DFT results

At the DFT-LDA level, Au3PdTi (space group No. 8) shows an enthalpy of formation of -0.46 eV per atom.
According to r²SCAN+rVV10, Sr2HfTaO6 (space group P21/c) has an enthalpy of formation of -3.42 eV per atom.
At the r²SCAN+U level, Cu3TlO2 (space group No. 12) shows an enthalpy of formation of -0.58 eV per atom.
According to r²SCAN+rVV10, Hf2Pb3S7 (space group No. 36) has an enthalpy of formation of -1.20 eV per atom.